Relaxed structures from a DFT study of Ga on Si's site next to vanadium (V, which isn't a vacancy) on Si's site in SiC (P63mc)

They can include metastable forms and reference structures, such as a clean host or a free molecule. Learned potentials proposed many of the starting structures, and made any amorphous part.

A periodic cell (C80GaSi78V, charge -2, net moment 2 μB), relaxed in HSE06:
160
Lattice="-6.1558 10.6622 0 7.6948 -2.6655 -10.0772 -12.3116 -5.3311 0" pbc="T T T"
Si -3.076 -5.329 -10.057
Si -3.07 0.004 -10.064
Si -0.01 0.008 -10.065
Si -1.539 2.66 -10.075
Si -3.08 5.33 -10.075
C -6.165 -5.329 -8.201
C -3.078 -5.331 -8.161
C -7.696 -2.667 -8.19
C -4.626 -2.663 -8.203
C -1.53 -2.657 -8.203
C 1.541 -2.663 -8.188
C 4.615 -2.664 -8.191
C -9.234 -0.001 -8.191
C -6.158 -0.005 -8.196
C -3.09 -0.008 -8.169
C 0.012 -0.002 -8.171
C 3.076 0.001 -8.189
C -10.775 2.655 -8.201
C -7.693 2.655 -8.203
C -4.617 2.664 -8.188
C -1.538 2.675 -8.174
C 1.542 2.665 -8.186
C -6.146 5.335 -8.201
C -3.074 5.335 -8.185
C 0 5.329 -8.19
Si -6.153 -3.557 -7.558
Si -0.003 -3.554 -7.559
Si -3.077 -3.525 -7.553
Si -7.695 -0.889 -7.558
Si -1.536 -0.885 -7.552
Si 4.614 -0.886 -7.554
Si -9.234 1.779 -7.555
Si -6.153 1.77 -7.56
Si -3.076 1.775 -7.555
Si 0 1.779 -7.555
Si 3.078 1.776 -7.556
Si -4.614 4.443 -7.555
Si -1.538 4.442 -7.551
Si 1.539 4.443 -7.557
Si -3.079 7.109 -7.556
Si -0.004 7.102 -7.558
Si -4.64 -6.235 -7.547
Si -4.623 -0.893 -7.548
Si 1.539 -0.888 -7.549
Si -7.67 4.428 -7.548
C -7.728 -6.219 -5.661
C -9.235 -3.554 -5.66
C -6.157 -3.557 -5.664
C -3.075 -3.4 -5.717
C -10.77 -0.888 -5.662
C -7.696 -0.891 -5.663
C -4.632 -0.877 -5.658
C -1.522 -0.861 -5.658
C 1.534 -0.888 -5.655
C -12.34 1.74 -5.678
C -6.135 1.748 -5.679
C -9.234 1.776 -5.665
C -3.073 1.775 -5.66
C 0.009 1.787 -5.658
C -10.909 4.359 -5.712
C -7.562 4.363 -5.713
C -4.586 4.443 -5.662
C -1.536 4.434 -5.658
C -6.157 7.109 -5.665
C -3.084 7.107 -5.663
V -9.234 5.337 -5.085
Si -6.169 -5.349 -5.043
Si -10.768 -2.659 -5.037
Si -7.69 -2.667 -5.038
Si -4.612 -2.652 -5.041
Si -1.542 -2.644 -5.043
Si -9.232 0.009 -5.037
Si -6.153 -0.001 -5.037
Si -3.08 -0.002 -5.042
Si 0.004 0.013 -5.036
Si 3.067 -0.001 -5.035
Si -10.809 2.647 -5.044
Si -7.662 2.652 -5.045
Si -4.614 2.661 -5.044
Si -1.538 2.662 -5.038
Si -6.144 5.316 -5.045
Si -3.068 5.329 -5.039
Si -0.006 5.319 -5.037
Si -4.624 7.993 -5.039
Si -1.544 7.993 -5.043
C -3.077 0 -3.15
C -10.869 2.608 -3.19
C -7.603 2.613 -3.191
C -13.872 2.665 -3.153
C -4.597 2.666 -3.152
C -3.078 5.331 -3.15
C -9.238 -5.329 -3.146
C -10.768 -2.662 -3.148
C -7.696 -2.665 -3.147
C -4.629 -2.647 -3.147
C -12.322 -0.022 -3.147
C -9.233 0.003 -3.148
C -6.152 -0.011 -3.148
C 0.008 0.012 -3.146
C -1.534 2.66 -3.148
C -12.315 5.331 -3.148
C -6.154 5.333 -3.15
C -9.233 5.452 -3.095
C -7.681 8.024 -3.148
C -4.623 7.997 -3.15
Si -10.769 -4.435 -2.514
Si -7.689 -4.446 -2.52
Si -12.312 -1.784 -2.516
Si -9.231 -1.769 -2.517
Si -6.152 -1.773 -2.521
Si -3.079 -1.78 -2.524
Si -13.852 0.888 -2.525
Si -10.788 0.894 -2.529
Si -7.68 0.9 -2.53
Si -4.618 0.889 -2.525
Si -1.54 0.886 -2.52
Si -12.314 3.543 -2.532
Si -6.155 3.545 -2.534
Si -15.398 3.551 -2.524
Ga -9.235 3.561 -2.526
Si -3.073 3.553 -2.524
Si -10.761 6.233 -2.517
Si -7.706 6.236 -2.52
Si -4.624 6.216 -2.522
Si -6.156 8.894 -2.521
C -10.773 -4.438 -0.62
C -12.311 -1.78 -0.621
C -9.235 -1.775 -0.621
C -6.155 -1.772 -0.624
C -13.852 0.888 -0.631
C -10.775 0.89 -0.627
C -7.692 0.895 -0.628
C -4.617 0.89 -0.626
C -1.54 0.888 -0.626
C -15.391 3.552 -0.63
C -12.311 3.553 -0.626
C -6.157 3.555 -0.627
C -3.079 3.555 -0.629
C -13.853 6.221 -0.625
C -10.783 6.228 -0.608
C -7.684 6.227 -0.611
C -4.615 6.22 -0.625
C -9.233 8.885 -0.623
C -6.153 8.887 -0.627
C -9.235 3.55 -0.508
Si -7.691 -2.662 -0.003
Si -12.311 0.004 -0.006
Si -9.23 0.01 -0.009
Si -6.16 0.005 -0.003
Si -3.08 -0.001 -0.002
Si -13.847 2.666 -0.006
Si -4.623 2.669 -0.004
Si -1.543 2.667 -0.002
Si -15.389 5.328 -0.003
Si -12.309 5.331 -0.002
Si -6.158 5.331 -0.003
Si -3.078 5.332 -0.003
Si -7.692 7.993 0
Si -4.616 7.997 -0.002
Si -6.155 10.66 -0.001

A periodic cell (C80GaSi78V, charge -1, net moment 1 μB), relaxed in HSE06:
160
Lattice="-6.1558 10.6622 0 7.6948 -2.6655 -10.0772 -12.3116 -5.3311 0" pbc="T T T"
Si -3.076 -5.328 -10.071
Si -3.07 0.008 -10.069
Si -0.009 0.01 -10.069
Si -1.539 2.664 -10.071
C -6.162 -5.33 -8.197
C -3.077 -5.333 -8.173
C -7.695 -2.667 -8.189
C -4.62 -2.667 -8.191
C -1.537 -2.662 -8.191
C 1.539 -2.663 -8.188
C 4.614 -2.664 -8.192
C -9.234 -0.002 -8.19
C -6.156 -0.006 -8.195
C -3.086 -0.005 -8.174
C 0.009 -0.001 -8.175
C 3.077 0 -8.189
C -10.775 2.657 -8.197
C -7.692 2.656 -8.198
C -4.615 2.665 -8.192
C -1.538 2.677 -8.176
C 1.54 2.665 -8.189
C -6.15 5.334 -8.197
C -3.077 5.334 -8.187
C -0.001 5.329 -8.192
Si -4.633 -6.231 -7.564
Si -6.155 -3.556 -7.557
Si -0.001 -3.553 -7.559
Si -3.077 -3.542 -7.553
Si -7.694 -0.889 -7.558
Si -4.619 -0.89 -7.551
Si -1.537 -0.884 -7.553
Si 1.539 -0.887 -7.551
Si 4.615 -0.888 -7.558
Si -9.233 1.775 -7.556
Si -6.15 1.769 -7.564
Si -3.075 1.776 -7.557
Si 0 1.779 -7.556
Si 3.077 1.777 -7.558
Si -7.677 4.431 -7.565
Si -4.615 4.442 -7.559
Si -1.539 4.444 -7.552
Si 1.538 4.442 -7.558
Si -3.08 7.109 -7.558
Si -0.006 7.102 -7.563
C -7.708 -6.221 -5.662
C -9.234 -3.555 -5.662
C -6.157 -3.557 -5.662
C -3.076 -3.46 -5.676
C -10.773 -0.89 -5.663
C -7.695 -0.892 -5.663
C -4.624 -0.882 -5.659
C -1.528 -0.87 -5.659
C 1.539 -0.889 -5.657
C -12.334 1.75 -5.681
C -9.234 1.77 -5.664
C -6.137 1.755 -5.682
C -3.074 1.776 -5.662
C 0.006 1.784 -5.66
C -10.85 4.379 -5.699
C -7.618 4.382 -5.701
C -4.605 4.442 -5.664
C -1.541 4.437 -5.659
C -6.156 7.108 -5.663
C -3.083 7.107 -5.664
V -9.233 5.319 -5.061
Si -6.163 -5.338 -5.036
Si -10.77 -2.662 -5.037
Si -7.694 -2.667 -5.037
Si -4.624 -2.651 -5.031
Si -1.53 -2.645 -5.033
Si -9.233 0 -5.036
Si -6.154 -0.002 -5.037
Si -3.078 0.001 -5.04
Si 0.005 0.01 -5.037
Si 3.074 -0.001 -5.036
Si -10.801 2.633 -5.037
Si -7.668 2.637 -5.037
Si -4.614 2.661 -5.042
Si -1.538 2.663 -5.038
Si -6.149 5.326 -5.037
Si -3.075 5.33 -5.038
Si -0.006 5.321 -5.038
Si -4.619 7.996 -5.038
Si -1.543 7.991 -5.041
C -3.076 0.003 -3.15
C -10.868 2.611 -3.189
C -7.603 2.616 -3.189
C -13.872 2.665 -3.152
C -4.597 2.667 -3.153
C -3.079 5.331 -3.15
C -9.233 5.482 -3.153
C -9.236 -5.329 -3.147
C -10.768 -2.662 -3.148
C -7.696 -2.664 -3.148
C -4.631 -2.642 -3.144
C -12.322 -0.019 -3.149
C -9.234 0.004 -3.148
C -6.152 -0.008 -3.149
C 0.008 0.012 -3.147
C -1.535 2.661 -3.149
C -12.314 5.331 -3.148
C -6.154 5.333 -3.15
C -7.679 8.027 -3.145
C -4.623 7.998 -3.149
Si -10.769 -4.435 -2.517
Si -7.693 -4.443 -2.519
Si -12.312 -1.783 -2.518
Si -9.232 -1.769 -2.518
Si -6.157 -1.768 -2.518
Si -3.079 -1.772 -2.52
Si -13.852 0.887 -2.523
Si -10.788 0.89 -2.527
Si -7.682 0.896 -2.527
Si -4.617 0.891 -2.523
Si -1.539 0.889 -2.52
Si -12.319 3.541 -2.53
Si -6.15 3.543 -2.53
Si -15.397 3.552 -2.522
Ga -9.235 3.553 -2.538
Si -3.072 3.553 -2.523
Si -10.78 6.246 -2.519
Si -7.686 6.248 -2.52
Si -4.619 6.218 -2.52
Si -6.151 8.899 -2.518
C -10.772 -4.44 -0.622
C -12.311 -1.778 -0.622
C -9.234 -1.774 -0.622
C -6.157 -1.771 -0.623
C -13.851 0.887 -0.628
C -10.774 0.892 -0.625
C -7.695 0.895 -0.625
C -4.618 0.891 -0.626
C -1.539 0.889 -0.625
C -15.39 3.553 -0.628
C -12.312 3.554 -0.627
C -6.156 3.555 -0.627
C -3.078 3.555 -0.627
C -13.851 6.222 -0.625
C -10.778 6.227 -0.618
C -7.689 6.226 -0.62
C -4.615 6.22 -0.624
C -9.234 8.887 -0.624
C -6.153 8.888 -0.624
C -9.235 3.563 -0.527
Si -7.693 -2.662 -0.004
Si -12.309 0.003 -0.003
Si -9.233 0.009 -0.006
Si -6.16 0.007 -0.002
Si -3.08 0.002 -0.003
Si 0.001 -0.001 -0.002
Si -13.847 2.665 -0.006
Si -4.621 2.669 -0.004
Si -1.541 2.667 -0.004
Si -15.388 5.328 -0.005
Si -12.309 5.331 -0.005
Si -6.157 5.33 -0.004
Si -3.077 5.331 -0.003
Si -10.774 7.999 0
Si -7.693 7.996 -0.002
Si -4.616 7.997 -0.001

A periodic cell (C80GaSi78V), relaxed in HSE06:
160
Lattice="-6.1558 10.6622 0 7.6948 -2.6655 -10.0772 -12.3116 -5.3311 0" pbc="T T T"
Si 0.003 -5.34 -10.069
Si -7.687 2.667 -10.069
Si -4.62 2.668 -10.068
C -6.158 -5.33 -8.183
C -3.076 -5.33 -8.19
C -7.698 -2.662 -8.189
C -4.615 -2.664 -8.189
C -1.539 -2.665 -8.188
C 1.537 -2.667 -8.192
C 4.615 -2.668 -8.188
C -9.238 0.002 -8.193
C -6.154 0.004 -8.196
C -3.078 0.001 -8.19
C -0.004 0.001 -8.194
C 3.073 0.002 -8.189
C -10.776 2.664 -8.189
C -7.703 2.662 -8.176
C -4.606 2.661 -8.177
C -1.538 2.666 -8.19
C 1.539 2.665 -8.188
C -6.155 5.339 -8.176
C -3.078 5.33 -8.192
C -0.001 5.331 -8.188
Si -4.61 -6.223 -7.578
Si -3.075 -3.553 -7.559
Si -0.001 -3.554 -7.554
Si -6.157 -3.542 -7.575
Si -7.696 -0.877 -7.567
Si -4.618 -0.883 -7.56
Si -1.541 -0.888 -7.56
Si 1.53 -0.892 -7.565
Si 4.606 -0.893 -7.575
Si -9.235 1.776 -7.555
Si -6.154 1.78 -7.558
Si -3.075 1.776 -7.552
Si -0.001 1.777 -7.559
Si 3.075 1.779 -7.555
Si -7.691 4.441 -7.557
Si -4.617 4.441 -7.557
Si -1.54 4.442 -7.559
Si 1.539 4.443 -7.558
Si -3.082 7.105 -7.56
Si -0.001 7.106 -7.558
C -7.741 -6.245 -5.673
C -9.237 -3.552 -5.662
C -3.075 -3.552 -5.663
C -6.156 -3.502 -5.674
C -10.773 -0.889 -5.663
C -7.697 -0.869 -5.682
C -4.616 -0.881 -5.664
C -1.545 -0.888 -5.665
C 1.519 -0.895 -5.681
C -12.313 1.773 -5.662
C -9.234 1.775 -5.661
C -6.154 1.781 -5.663
C -3.075 1.777 -5.658
C -0.002 1.777 -5.663
C -10.731 4.42 -5.678
C -7.688 4.443 -5.662
C -4.614 4.442 -5.661
C -1.539 4.441 -5.663
C -6.158 7.108 -5.66
C -3.083 7.102 -5.663
V -6.161 -5.328 -5.071
Si -1.535 -2.662 -5.037
Si -7.718 -2.63 -5.027
Si -4.598 -2.649 -5.027
Si -9.236 0.002 -5.036
Si -6.158 0.008 -5.038
Si -3.077 0.004 -5.036
Si -0.01 0 -5.039
Si 3.034 0.003 -5.027
Si -10.771 2.642 -5.026
Si -7.693 2.665 -5.039
Si -4.615 2.667 -5.038
Si -1.538 2.665 -5.036
Si 1.535 2.666 -5.035
Si -9.209 5.341 -5.027
Si -6.15 5.332 -5.037
Si -3.078 5.326 -5.037
Si 0 5.324 -5.037
Si -4.623 7.995 -5.037
Si -1.544 7.972 -5.026
C -9.33 -5.387 -3.187
C -7.693 -2.557 -3.187
C -6.147 0.019 -3.151
C -0.023 -0.001 -3.151
C -7.692 2.666 -3.151
C -12.196 5.267 -3.217
C -10.772 -2.667 -3.148
C -4.615 -2.659 -3.148
C -12.312 -0.002 -3.148
C -9.241 0.011 -3.149
C -3.084 0.002 -3.148
C -10.763 2.649 -3.147
C -13.855 2.661 -3.147
C -4.612 2.671 -3.149
C -1.539 2.666 -3.147
C -9.207 5.331 -3.147
C -6.15 5.326 -3.149
C -3.076 5.33 -3.149
C -7.697 7.996 -3.149
C -4.628 7.978 -3.15
Si -10.786 -4.456 -2.526
Ga -7.724 -4.427 -2.529
Si -12.308 -1.781 -2.519
Si -9.228 -1.765 -2.525
Si -6.164 -1.759 -2.526
Si -3.077 -1.772 -2.516
Si -13.851 0.884 -2.516
Si -10.769 0.882 -2.516
Si -7.695 0.89 -2.521
Si -4.617 0.897 -2.52
Si -1.547 0.888 -2.52
Si -12.3 3.524 -2.528
Si -15.41 3.552 -2.526
Si -9.227 3.551 -2.519
Si -6.154 3.553 -2.519
Si -3.076 3.556 -2.519
Si -10.737 6.226 -2.528
Si -7.679 6.22 -2.516
Si -4.618 6.213 -2.519
Si -6.159 8.885 -2.521
C -10.772 -4.445 -0.625
C -12.311 -1.777 -0.622
C -9.23 -1.779 -0.625
C -6.157 -1.776 -0.628
C -13.85 0.888 -0.623
C -10.771 0.887 -0.622
C -7.695 0.889 -0.625
C -4.617 0.89 -0.623
C -1.541 0.889 -0.622
C -15.392 3.554 -0.628
C -12.309 3.556 -0.633
C -9.233 3.554 -0.627
C -6.157 3.554 -0.624
C -3.078 3.555 -0.623
C -10.772 6.218 -0.632
C -7.692 6.22 -0.622
C -4.617 6.219 -0.624
C -9.233 8.886 -0.623
C -6.157 8.885 -0.626
C -13.843 6.215 -0.53
Si -10.767 -2.668 -0.009
Si -12.31 0 -0.003
Si -9.231 -0.005 -0.002
Si -6.157 -0.004 -0.004
Si -3.08 0 -0.003
Si 0.003 0 -0.006
Si -13.852 2.67 -0.009
Si -10.772 2.666 -0.003
Si -7.696 2.665 -0.003
Si -4.619 2.666 -0.003
Si -1.539 2.666 -0.008
Si -9.233 5.331 -0.003
Si -6.155 5.331 0
Si -3.079 5.333 -0.003
Si -10.777 7.997 -0.007
Si -7.694 7.997 0
Si -4.617 7.999 -0.005

A periodic cell (C80GaSi78V), relaxed in HSE06:
160
Lattice="-6.1558 10.6622 0 7.6948 -2.6655 -10.0772 -12.3116 -5.3311 0" pbc="T T T"
Si -3.072 0.007 -10.07
Si -0.005 0.008 -10.069
Si -1.538 2.662 -10.07
C -6.158 -5.33 -8.189
C -3.077 -5.332 -8.184
C -7.695 -2.666 -8.189
C -4.62 -2.666 -8.19
C -1.536 -2.663 -8.191
C 1.54 -2.664 -8.189
C 4.614 -2.664 -8.193
C -9.234 0 -8.19
C -6.156 -0.004 -8.194
C -3.085 -0.004 -8.177
C 0.009 -0.002 -8.177
C 3.079 0 -8.189
C -10.773 2.663 -8.19
C -7.693 2.662 -8.19
C -4.612 2.667 -8.197
C -1.537 2.677 -8.179
C 1.539 2.666 -8.193
C -6.153 5.333 -8.19
C -3.077 5.332 -8.192
C 0 5.329 -8.196
Si -4.625 -6.225 -7.575
Si -6.158 -3.553 -7.559
Si 0.003 -3.551 -7.56
Si -3.076 -3.545 -7.579
Si -7.694 -0.888 -7.559
Si -4.618 -0.888 -7.556
Si -1.537 -0.883 -7.558
Si 1.541 -0.887 -7.553
Si 4.614 -0.889 -7.56
Si -9.233 1.774 -7.556
Si -6.146 1.772 -7.568
Si -3.074 1.777 -7.559
Si 0 1.779 -7.558
Si 3.076 1.778 -7.56
Si -7.685 4.437 -7.576
Si -4.612 4.441 -7.562
Si -1.539 4.445 -7.555
Si 1.538 4.442 -7.56
Si -3.079 7.108 -7.561
Si -0.007 7.103 -7.567
C -7.701 -6.221 -5.664
C -9.235 -3.553 -5.664
C -6.16 -3.552 -5.663
C -3.076 -3.506 -5.679
C -10.774 -0.889 -5.665
C -7.694 -0.888 -5.664
C -4.618 -0.888 -5.662
C -1.534 -0.881 -5.662
C 1.541 -0.888 -5.659
C -12.327 1.765 -5.682
C -9.233 1.774 -5.664
C -6.139 1.767 -5.683
C -3.074 1.776 -5.665
C 0.003 1.78 -5.662
C -10.817 4.417 -5.674
C -7.649 4.417 -5.675
C -4.609 4.441 -5.666
C -1.54 4.441 -5.662
C -6.152 7.111 -5.664
C -3.081 7.107 -5.666
V -9.233 5.326 -5.072
Si -6.179 -5.322 -5.027
Si -10.772 -2.663 -5.039
Si -7.701 -2.661 -5.038
Si -4.636 -2.652 -5.027
Si -1.518 -2.647 -5.028
Si -9.235 -0.003 -5.036
Si -6.155 -0.002 -5.037
Si -3.077 0.002 -5.04
Si 0.006 0.007 -5.038
Si 3.075 0.003 -5.037
Si -10.792 2.627 -5.028
Si -7.675 2.629 -5.028
Si -4.61 2.662 -5.04
Si -1.537 2.665 -5.039
Si -6.131 5.341 -5.028
Si -3.073 5.332 -5.038
Si -0.004 5.325 -5.038
Si -4.612 8 -5.037
Si -1.543 7.992 -5.04
C -12.322 -0.018 -3.151
C -6.148 -0.01 -3.151
C -3.075 0.001 -3.152
C -10.869 2.611 -3.188
C -7.599 2.614 -3.188
C -13.873 2.665 -3.152
C -4.595 2.666 -3.153
C -1.534 2.661 -3.15
C -3.078 5.33 -3.15
C -9.232 5.464 -3.218
C -9.235 -5.329 -3.149
C -10.769 -2.663 -3.149
C -7.696 -2.664 -3.149
C -4.626 -2.648 -3.147
C -9.233 0.004 -3.149
C 0.006 0.008 -3.149
C -12.318 5.33 -3.148
C -6.149 5.331 -3.149
C -7.682 8.021 -3.148
C -4.622 7.998 -3.149
Si -10.77 -4.437 -2.52
Si -7.699 -4.441 -2.516
Si -12.313 -1.783 -2.521
Si -9.233 -1.77 -2.52
Si -6.16 -1.77 -2.517
Si -3.078 -1.77 -2.519
Si -13.852 0.886 -2.523
Si -10.79 0.885 -2.526
Si -7.68 0.889 -2.526
Si -4.614 0.89 -2.522
Si -1.537 0.889 -2.52
Si -12.324 3.538 -2.527
Ga -9.234 3.522 -2.53
Si -6.143 3.539 -2.527
Si -15.396 3.554 -2.52
Si -3.069 3.552 -2.521
Si -10.793 6.245 -2.529
Si -7.671 6.248 -2.53
Si -4.612 6.22 -2.516
Si -6.148 8.899 -2.517
C -10.771 -4.441 -0.624
C -12.311 -1.778 -0.624
C -9.233 -1.775 -0.623
C -6.156 -1.774 -0.623
C -13.851 0.888 -0.627
C -10.774 0.892 -0.626
C -7.693 0.894 -0.626
C -4.617 0.89 -0.627
C -1.538 0.889 -0.625
C -15.39 3.554 -0.625
C -12.312 3.553 -0.629
C -6.154 3.554 -0.628
C -3.076 3.555 -0.625
C -13.851 6.221 -0.624
C -10.769 6.222 -0.634
C -7.696 6.221 -0.635
C -4.615 6.221 -0.624
C -9.233 8.887 -0.627
C -6.154 8.888 -0.624
C -9.233 3.564 -0.531
Si -10.771 -2.664 -0.008
Si -7.693 -2.663 -0.004
Si -12.31 0.004 -0.007
Si -9.232 0.008 -0.01
Si -6.158 0.006 -0.003
Si -3.08 0.002 -0.004
Si 0 0.001 -0.003
Si -13.848 2.665 -0.006
Si -4.619 2.667 -0.004
Si -1.54 2.666 -0.005
Si -15.388 5.33 -0.004
Si -12.308 5.328 -0.01
Si -6.156 5.328 -0.008
Si -3.077 5.331 -0.002
Si -10.772 7.998 -0.004
Si -7.695 7.996 -0.006
Si -4.616 7.997 -0.001

A periodic cell (C80GaSi78V, charge -1, net moment 1 μB), relaxed in HSE06:
160
Lattice="-6.1558 10.6622 0 7.6948 -2.6655 -10.0772 -12.3116 -5.3311 0" pbc="T T T"
Si -3.076 -5.329 -10.072
Si -3.07 0.008 -10.07
Si -0.008 0.01 -10.07
Si -1.539 2.664 -10.072
C -6.162 -5.33 -8.198
C -3.077 -5.333 -8.174
C -7.695 -2.667 -8.19
C -4.62 -2.667 -8.192
C -1.536 -2.662 -8.192
C 1.539 -2.663 -8.189
C 4.614 -2.665 -8.193
C -9.234 -0.002 -8.191
C -6.156 -0.006 -8.196
C -3.086 -0.005 -8.175
C 0.009 -0.002 -8.176
C 3.077 0 -8.19
C -10.775 2.657 -8.198
C -7.692 2.656 -8.2
C -4.614 2.665 -8.193
C -1.538 2.676 -8.177
C 1.541 2.665 -8.19
C -6.149 5.334 -8.198
C -3.076 5.334 -8.188
C 0 5.328 -8.193
Si -4.633 -6.232 -7.565
Si -6.155 -3.556 -7.559
Si -0.001 -3.553 -7.56
Si -3.076 -3.542 -7.554
Si -7.694 -0.89 -7.559
Si -4.619 -0.891 -7.552
Si -1.537 -0.884 -7.554
Si 1.54 -0.888 -7.553
Si 4.615 -0.889 -7.559
Si -9.233 1.775 -7.557
Si -6.149 1.769 -7.565
Si -3.075 1.776 -7.558
Si 0 1.779 -7.557
Si 3.078 1.776 -7.559
Si -7.677 4.43 -7.567
Si -4.615 4.442 -7.56
Si -1.539 4.444 -7.553
Si 1.539 4.442 -7.559
Si -3.08 7.109 -7.559
Si -0.006 7.101 -7.564
C -7.708 -6.221 -5.663
C -9.234 -3.555 -5.663
C -6.156 -3.558 -5.663
C -3.076 -3.461 -5.677
C -10.772 -0.89 -5.664
C -7.694 -0.892 -5.664
C -4.624 -0.882 -5.66
C -1.527 -0.87 -5.66
C 1.539 -0.889 -5.658
C -12.334 1.75 -5.682
C -9.234 1.77 -5.665
C -6.137 1.755 -5.683
C -3.074 1.776 -5.663
C 0.006 1.783 -5.661
C -10.85 4.379 -5.701
C -7.618 4.382 -5.702
C -4.605 4.441 -5.665
C -1.541 4.437 -5.66
C -6.156 7.108 -5.665
C -3.083 7.107 -5.665
V -9.233 5.319 -5.062
Si -6.163 -5.339 -5.037
Si -10.77 -2.662 -5.039
Si -7.694 -2.667 -5.039
Si -4.623 -2.651 -5.032
Si -1.53 -2.645 -5.034
Si -9.233 0 -5.037
Si -6.154 -0.002 -5.038
Si -3.078 0.001 -5.041
Si 0.006 0.01 -5.038
Si 3.074 -0.001 -5.037
Si -10.801 2.633 -5.038
Si -7.668 2.636 -5.038
Si -4.614 2.661 -5.043
Si -1.538 2.663 -5.039
Si -6.148 5.326 -5.039
Si -3.075 5.33 -5.039
Si -0.006 5.32 -5.039
Si -4.619 7.995 -5.039
Si -1.543 7.991 -5.042
C -3.076 0.002 -3.151
C -10.868 2.61 -3.19
C -7.603 2.615 -3.191
C -13.871 2.665 -3.153
C -4.597 2.667 -3.154
C -6.153 5.332 -3.151
C -3.079 5.331 -3.151
C -9.233 5.482 -3.154
C -4.622 7.998 -3.15
C -9.235 -5.33 -3.148
C -10.768 -2.662 -3.149
C -7.696 -2.664 -3.149
C -4.631 -2.643 -3.145
C -12.322 -0.02 -3.15
C -9.233 0.003 -3.149
C -6.151 -0.008 -3.15
C 0.008 0.012 -3.148
C -1.534 2.661 -3.15
C -12.314 5.331 -3.149
C -7.679 8.027 -3.146
Si -10.768 -4.435 -2.518
Si -7.693 -4.444 -2.52
Si -12.312 -1.783 -2.519
Si -9.232 -1.769 -2.519
Si -6.157 -1.768 -2.519
Si -3.079 -1.773 -2.521
Si -13.852 0.887 -2.524
Si -10.788 0.89 -2.528
Si -7.682 0.896 -2.528
Si -4.617 0.89 -2.524
Si -1.538 0.888 -2.521
Si -12.318 3.54 -2.531
Si -6.15 3.543 -2.531
Si -15.396 3.552 -2.523
Ga -9.235 3.553 -2.539
Si -3.072 3.553 -2.524
Si -10.78 6.246 -2.52
Si -7.686 6.248 -2.521
Si -4.619 6.218 -2.521
Si -6.151 8.899 -2.519
C -10.771 -4.44 -0.623
C -12.311 -1.778 -0.623
C -9.234 -1.774 -0.623
C -6.156 -1.771 -0.624
C -13.85 0.887 -0.629
C -10.774 0.892 -0.627
C -7.695 0.895 -0.626
C -4.617 0.891 -0.627
C -1.539 0.888 -0.626
C -15.39 3.552 -0.629
C -12.312 3.554 -0.629
C -6.156 3.555 -0.628
C -3.078 3.555 -0.628
C -13.851 6.221 -0.626
C -10.777 6.227 -0.619
C -7.689 6.226 -0.621
C -4.615 6.22 -0.625
C -9.233 8.887 -0.625
C -6.153 8.888 -0.626
C -9.235 3.563 -0.528
Si -7.692 -2.662 -0.006
Si -12.309 0.003 -0.004
Si -9.233 0.008 -0.007
Si -6.16 0.007 -0.003
Si -3.08 0.001 -0.004
Si 0.001 -0.001 -0.004
Si -13.847 2.665 -0.007
Si -4.621 2.668 -0.005
Si -1.541 2.667 -0.005
Si -15.388 5.328 -0.006
Si -12.309 5.33 -0.006
Si -6.157 5.33 -0.005
Si -3.077 5.331 -0.004
Si -10.774 7.998 -0.001
Si -7.693 7.996 -0.003
Si -4.616 7.996 -0.002
